DFT results

With rev-vdW-DF2//r²SCAN+rVV10, we obtain for the removal of one surface atom as NH3(g) on clean NbN(100) surface after uptake of 7.7 H atoms/nm² (0.78 nm² cell) (remark: not checked against measurements; a rebuilt layer, which a real surface needn't reach; an upper bound) a removal energy (at the easiest site found, with any ligands taken from the surface) of 1.37 eV. With r²SCAN+rVV10, we obtain for the removal of one surface atom as H2O(g) on surface-fluorinated α-Al₂O₃(0001) having 15.3 bridge-bonded F/nm² and then taking up 5.8 HF/nm² (1.37 nm² cell) (remark: not checked against measurements; a rebuilt layer, which a real surface needn't reach; an upper bound) a removal energy (at the easiest site found, with any ligands taken from the surface) of 1.78 eV. Calculations on the removal of one surface atom as SiI(g) on 4H-SiC(0001):H (1 ML H on the top Si layer) after substitution of 6.1 H nm⁻² by I (0.98 nm² cell) with rev-vdW-DF2//r²SCAN+rVV10 (remark: not checked against measurements; an upper bound; on the hexagonally stacked one of this polytype's two terraces) yield a removal energy (at the easiest site found, with any ligands taken from the surface) of 8.01 eV. With rev-vdW-DF2//r²SCAN+rVV10, we obtain for the removal of one surface atom as SiH4(g) on H-terminated Si(110) (one H per top Si atom) with 9.6 H per nm² additionally adsorbed (1.25 nm² cell) (remark: not checked against measurements; a rebuilt layer, which a real surface needn't reach; an upper bound) a removal energy (at the easiest site found, with any ligands taken from the surface) of 1.22 eV. Calculations on the removal of one surface atom as TiI4(g) on initially bare TiN(100), after adsorbing 11.2 I per nm² (0.71 nm² cell) with rev-vdW-DF2//r²SCAN+rVV10 (remark: not checked against measurements; a rebuilt layer, which a real surface needn't reach; an upper bound) yield a removal energy (at the easiest site found, with any ligands taken from the surface) of 0.00 eV. With r²SCAN+rVV10, we obtain for the removal of one surface atom as GeF(g) on Cl-capped Ge(100)-(2×1) dimer surface, one Cl per dimer atom, after F substitution of 3.1 Cl per square nanometre (1.28 nm² cell) (remark: not checked against measurements; an upper bound) a removal energy (at the easiest site found, with any ligands taken from the surface) of 4.46 eV. With HSE06//r²SCAN+rVV10, we obtain for the removal of one surface atom as GaCl3(g) on initially bare GaN(10-10), after adsorbing 4.1 Cl per nm² (0.99 nm² cell) (remark: not checked against measurements; an upper bound) a removal energy (at the easiest site found, with any ligands taken from the surface) of 5.34 eV. With r²SCAN+rVV10, we obtain for the removal of one surface atom as GaBr3(g) on initially bare GaAs(110), after adsorbing 2.2 HBr per nm² (1.35 nm² cell) (remark: not checked against measurements; an upper bound) a removal energy (at the easiest site found, with any ligands taken from the surface) of 3.41 eV. With r²SCAN+rVV10, we obtain for the removal of one surface atom as HfF(g) on clean HfN(100) surface after uptake of 29.4 F atoms/nm² (0.81 nm² cell) (remark: not checked against measurements; a rebuilt layer, which a real surface needn't reach; an upper bound; the slab may be too thin) a removal energy (at the easiest site found, with any ligands taken from the surface) of 13.27 eV. Calculations on the removal of one surface atom as AuH2(g) on Au(100) slab, initially bare, with H surface coverage of 23.8 atoms per square nanometre (1.34 nm² cell) with r²SCAN+rVV10 (remark: not checked against measurements; a rebuilt layer, which a real surface needn't reach; an upper bound) yield a removal energy (at the easiest site found, with any ligands taken from the surface) of 2.71 eV. Calculations on the removal of one surface atom as AlF3(g) on AlN(101̄0) terminated by one NH₂ per top Al and one H per top N, loaded with 8.6 HF/nm² (0.93 nm² cell) with r²SCAN+rVV10 (remark: not checked against measurements; a rebuilt layer, which a real surface needn't reach; an upper bound) yield a removal energy (at the easiest site found, with any ligands taken from the surface) of 4.64 eV. Calculations on the removal of one surface atom as H2O(g) on initially clean anatase TiO₂(001) after adsorption of 10.9 HF/nm² (1.28 nm² cell) with rev-vdW-DF2//r²SCAN+rVV10 (remark: not checked against measurements; a rebuilt layer, which a real surface needn't reach; an upper bound; the starting surface has a lower form) yield a removal energy (at the easiest site found, with any ligands taken from the surface) of 0.59 eV. Calculations on the removal of one surface atom as GeH(g) on initially bare Si0.5Ge0.5(100), with buckled dimers (p(2×2)), after adsorbing 6.5 H per nm² (1.23 nm² cell) with rev-vdW-DF2//r²SCAN+rVV10 (remark: not checked against measurements; an upper bound; one random arrangement of the alloy) yield a removal energy (at the easiest site found, with any ligands taken from the surface) of 5.34 eV. Calculations on the removal of one surface atom as NH3(g) on amorphous Si₂N₂O whose surface holds 1.7 NH₂, 3.4 OH and 3.4 NH per nm², following adsorption of 5.1 HF per nm² (1.18 nm² cell) with RPBE//r²SCAN+rVV10 (remark: not checked against measurements; a rebuilt layer, which a real surface needn't reach; an upper bound; one patch of a glass that a learned potential made; the starting surface has a lower form) yield a removal energy (at the easiest site found, with any ligands taken from the surface) of 0.20 eV. With rev-vdW-DF2//r²SCAN+rVV10, we obtain for the removal of one surface atom as H2O(g) on hydroxylated MgO(111), with 13.1 bridging OH per nm², after adsorbing 8.7 HCl per nm² (0.92 nm² cell) (remark: not checked against measurements; a rebuilt layer, which a real surface needn't reach; an upper bound) a removal energy (at the easiest site found, with any ligands taken from the surface) of 0.97 eV. Calculations on the removal of one surface atom as Ru(g) on Ru(101̄0) slab, initially bare, with H surface coverage of 8.7 atoms per square nanometre (0.92 nm² cell) with rev-vdW-DF2//r²SCAN+rVV10 (remark: not checked against measurements; an upper bound; its electronic state is in doubt; r2SCAN+rVV10's magnetism here may be an artefact) yield a removal energy (at the easiest site found, with any ligands taken from the surface) of 8.40 eV. Calculations on the removal of one surface atom as H2O(g) on rearranged bare monoclinic ZrO₂(001) after adsorption of 8.4 HF/nm² (1.07 nm² cell) with HSE06//r²SCAN+rVV10 (remark: not checked against measurements; a rebuilt layer, which a real surface needn't reach; an upper bound) yield a removal energy (at the easiest site found, with any ligands taken from the surface) of 0.56 eV. Calculations on the removal of one surface atom as Ag(g) on Ag(111) slab, initially bare, with S surface coverage of 1.2 atoms per square nanometre (0.86 nm² cell) with r²SCAN+rVV10 (remark: not checked against measurements; an upper bound) yield a removal energy (at the easiest site found, with any ligands taken from the surface) of 3.46 eV. Calculations on the removal of one surface atom as CuCl(g) on formerly bare Cu₂O(111) after exchanging 7.3 O per nm² for Cl at 2 Cl per O (1.24 nm² cell) with HSE06//r²SCAN+rVV10 (remark: not checked against measurements; a rebuilt layer, which a real surface needn't reach; an upper bound) yield a removal energy (at the easiest site found, with any ligands taken from the surface) of 1.86 eV. With rev-vdW-DF2//r²SCAN+rVV10, we obtain for the removal of one surface atom as NH3(g) on β-Si₃N₄(0001) with 6.0 OH and 6.0 NH per nm², after adsorbing 4.0 HF per nm² (1.50 nm² cell) (remark: not checked against measurements; a rebuilt layer, which a real surface needn't reach; an upper bound; the starting surface has a lower form) a removal energy (at the easiest site found, with any ligands taken from the surface) of 0.50 eV. With rev-vdW-DF2//r²SCAN+rVV10, we obtain for the removal of one surface atom as ZrCl(g) on clean ZrN(100) surface after uptake of 9.5 Cl atoms/nm² (0.84 nm² cell) (remark: not checked against measurements; an upper bound) a removal energy (at the easiest site found, with any ligands taken from the surface) of 8.15 eV. With rev-vdW-DF2//r²SCAN+rVV10, we obtain for the removal of one surface atom as IrF6(g) on Ir(100) slab, initially bare, with F surface coverage of 13.6 atoms per square nanometre (1.18 nm² cell) (remark: not checked against measurements; an upper bound) a removal energy (at the easiest site found, with any ligands taken from the surface) of 4.83 eV. With HSE06//r²SCAN+rVV10, we obtain for the removal of one surface atom as TiF4(g) on initially bare tetragonal SrTiO3(001), SrO-ended, after adsorbing 9.9 HF per nm² (1.21 nm² cell) (remark: not checked against measurements; a rebuilt layer, which a real surface needn't reach; an upper bound) a removal energy (at the easiest site found, with any ligands taken from the surface) of 4.78 eV. Calculations on the removal of one surface atom as SiF4(g) on α-quartz SiO2(0001) with 9.7 F per nm², after adsorbing 4.2 HF per nm² (1.44 nm² cell) with r²SCAN+rVV10 (remark: not checked against measurements; a rebuilt layer, which a real surface needn't reach; an upper bound) yield a removal energy (at the easiest site found, with any ligands taken from the surface) of 0.67 eV. Calculations on the removal of one surface atom as ZnCl2(g) on initially bare wurtzite ZnO(101̄0) after O → 2 Cl substitution of 1.5 O per nm² (1.34 nm² cell) with RPBE//r²SCAN+rVV10 (remark: not checked against measurements; an upper bound) yield a removal energy (at the easiest site found, with any ligands taken from the surface) of 1.77 eV. With r²SCAN+rVV10, we obtain for the removal of one surface atom as CCl2(g) on Cl-adsorbed diamond(100) (θ = 4.0 Cl/nm², clean starting surface: 2×1, symmetric dimers) (1.01 nm² cell) (remark: not checked against measurements; an upper bound; r2SCAN+rVV10's magnetism here may be an artefact) a removal energy (at the easiest site found, with any ligands taken from the surface) of 9.12 eV. Calculations on the removal of one surface atom as H2O(g) on (010) surface of α-MoO₃ with 10.8 HBr per nm² adsorbed on the clean surface (1.29 nm² cell) with r²SCAN+rVV10 (remark: not checked against measurements; a rebuilt layer, which a real surface needn't reach; an upper bound; the slab may be too thin) yield a removal energy (at the easiest site found, with any ligands taken from the surface) of 0.99 eV. Calculations on the removal of one surface atom as GeCl4(g) on initially clean rutile GeO₂(110) with 1.9 O atoms per nm² each replaced by 2 Cl atoms (1.07 nm² cell) with RPBE//r²SCAN+rVV10 (remark: not checked against measurements; an upper bound; sensitive to the slab's thickness) yield a removal energy (at the easiest site found, with any ligands taken from the surface) of 0.07 eV. With r²SCAN+rVV10, we obtain for the removal of one surface atom as HfCl4(g) on initially adsorbate-free monoclinic HfO₂(1̄11) after uptake of 10.7 HCl per nm² (1.31 nm² cell) (remark: not checked against measurements; a rebuilt layer, which a real surface needn't reach; an upper bound) a removal energy (at the easiest site found, with any ligands taken from the surface) of 1.56 eV. Calculations on the removal of one surface atom as GaCl3(g) on clean In₀.₅Ga₀.₅As(110) surface after uptake of 2.7 Cl atoms/nm² (1.46 nm² cell) with rev-vdW-DF2//r²SCAN+rVV10 (remark: not checked against measurements; a rebuilt layer, which a real surface needn't reach; an upper bound; the alloy is an ordered stand-in) yield a removal energy (at the easiest site found, with any ligands taken from the surface) of 2.70 eV. Calculations on the removal of one surface atom as SiS(g) on initially bare NiSi(010) surface (Pnma, shortest axis b) at an adsorbed S coverage of 3.5 nm⁻² (1.13 nm² cell) with RPBE//r²SCAN+rVV10 (remark: not checked against measurements; a rebuilt layer, which a real surface needn't reach; an upper bound; the starting surface has a lower form) yield a removal energy (at the easiest site found, with any ligands taken from the surface) of 3.74 eV. With rev-vdW-DF2//r²SCAN+rVV10, we obtain for the removal of one surface atom as NO(g) on cubic TaN(100) from a bare start, with 2.6 N per nm² substituted, each by 2 O (0.77 nm² cell) (remark: not checked against measurements; a rebuilt layer, which a real surface needn't reach; an upper bound; r2SCAN+rVV10's magnetism here may be an artefact; the starting surface has a lower form) a removal energy (at the easiest site found, with any ligands taken from the surface) of 7.70 eV.